Computed values

Formula & Symmetry & Case & Method & Result & experiment \\
\hline
Na2UTcO6 & P21/c & - & r²SCAN & crystallographic density D$_{x}$ 6.37 g/cc; ΔE vs. competing phases 3 meV atom⁻¹; E$_{coh}$ per atom 5.56 eV per atom & - \\
Au2MnAl & Cmmm & - & r²SCAN & maximum local magnetic moment 4.20 μ_B; saturation magnetisation μ_0M_s 0.00 T; modulus of the electron spin polarization P(E$_{F}$) 0.0 %; ferromagnetic stabilization energy relative to the lowest competing magnetic order -37 meV per magnetic atom & Au2MnAl (Fm-3m): saturation magnetisation = 0.406 T (low temperature, T to 0 K) \\
FeMnCoO$_{3}$F & Pnma & - & r²SCAN+U & ΔE$_{f}$ -1.8 eV per atom & - \\
TlInMo2O8 & P-3m1 & - & HSE06 & computed smallest direct band-gap energy E$_{g}$,dir 5.38 eV & - \\
RhNiSr$_{2}$O$_{6}$ & I4/m & - & r²SCAN & net magnetization 0.0 μB/atom & - \\
PtRb$_{2}$As$_{2}$ & Cmcm & - & HSE06 & computed band gap E$_{g}$ 1.6 eV & - \\
ULuSr$_{2}$O$_{6}$ & P2$_{1}$/c & - & r²SCAN+U & computed smallest direct band-gap energy E$_{g}$,dir 2.74 eV & - \\
Al$_{5}$NiScSi$_{3}$ & R3m & - & r²SCAN & atomic volume 18 Å³ per atom & - \\
Pd$_{2}$KGe$_{2}$ & I4/mmm & - & r²SCAN & crystallographic density D$_{x}$ 6.43 g/cc; E$_{coh}$ per atom 3.74 eV per atom; electronic density of states at the Fermi level N(E$_{F}$) 0.435 per eV per atom & - \\
MnTaB$_{4}$ & P6/mmm & - & r²SCAN & crystallographic density D$_{x}$ 9.02 g/cc; ΔE vs. competing phases 50 meV atom⁻¹; E$_{coh}$ per atom 6.51 eV per atom; electronic density of states at the Fermi level N(E$_{F}$) 0.28 per eV per atom & - \\
AlOHF$_{2}$ & C2/c & - & r²SCAN & bulk modulus B$_{0}$ 70 GPa & - \\
K2AgVS4 & C2/c & no spin & r²SCAN+rVV10 & computed smallest direct band-gap energy E$_{g}$,dir 1.62 eV & - \\
InGaF6 & R-3 & - & r²SCAN & net magnetization 0.0 μB/atom & - \\
RbIF$_{6}$ & R$\bar{3}$ & - & PBE & ΔE$_{f}$ -1.9 eV per atom & - \\
VO$_{2}$H & Cmc2$_{1}$ & - & PBE & atomic volume 9 Å³ per atom & - \\
AlIrRuFe$_{2}$ & I4mm & - & r²SCAN & maximum local magnetic moment 3.16 μ_B; saturation magnetisation μ_0M_s 0.00 T; modulus of the electron spin polarization P(E$_{F}$) 0.0 %; ferromagnetic stabilization energy relative to the lowest competing magnetic order -7 meV per magnetic atom & - \\